Simulation summary

Within DFT-r2SCAN, Ag6AlF8 (space group P-3m1) is found to have an Al–F nearest-neighbor distance of 1.81 Å and an Ag–F nearest-neighbor distance of 2.33 Å.